When monoclinic Hf₃N₄ (space group C2/m, no. 12) is calculated with r2SCAN, the bulk over shear modulus is 1.60, the longitudinal sound speed is 5.97 km/s, the transverse sound speed is 3.49 km/s, the mean sound speed is 3.87 km/s, the Debye temperature is 488 K and the minimum lattice thermal conductivity is 1.3 W/(m K). When PSe (space group C2/m) is calculated with r2SCAN+rVV10, the electron mass (along b) is 0.23 m_e, the electron mass (at 6° from the normal to the ab plane) is 0.25 m_e and the electron mass (at 6° from a) is 0.83 m_e. We ran r2SCAN+rVV10 on trigonal Fr₂PuBr₆ (space group P-3m1, no. 164) and found that its distance to the next valence band of its spin is 0.04 eV. When Hf2TiNi2 (space group Immm) is calculated with r2SCAN, the energy of formation is -0.33 eV per atom.